When monoclinic MgCdW2O8 in P2 (+3.6% [001] uniaxial strain) is calculated with MS2, the CBM effective mass is 3.00 m0.